{"formula": "a-InGaZnO4 model prepared by cooling at 3 K/ps", "case": "H on metal at an O vacancy holding one H (charge +1)", "xc": "r²SCAN", "remark": "such values missed their lab check, which had only other elements; a learned potential made the glass; some sites include a lasting rearrangement of the glass", "absolute ²H quadrupole coupling constant C_Q, averaged over 21 sites [MHz]": 0.057, "min. absolute ²H QCC (C_Q, 21 sites) [MHz]": 0.028, "²H nuclear quadrupole coupling constant C_Q (absolute value, maximum over 21 sites) [MHz]": 0.100, "²H C_Q magnitude std. dev. (1σ, 21 sites) [MHz]": 0.018, "size of the quadrupole coupling C_Q of ²H (mean over the 5 sites where it's bonded to 1 Ga and 1 Zn) [MHz]": 0.072, "size of the quadrupole coupling C_Q of ²H (mean over the 3 sites where it's bonded to 2 In) [MHz]": 0.056}